Computed values

## Zr₅Ru₄Co (P4/mmm)
DFT-LDA results
remark: doubtful
density of states within about 0.2 eV of the Fermi level: 0.495 states/eV per atom